Within r²SCAN, triclinic NaCuSn2F10·2H2O [P1] is found to have a density ρ of 3.72 g/cm^3, a signed distance to the hull of all other phases (positive above) of 45 meV/atom and a cohesive energy per atom of 3.85 eV/atom.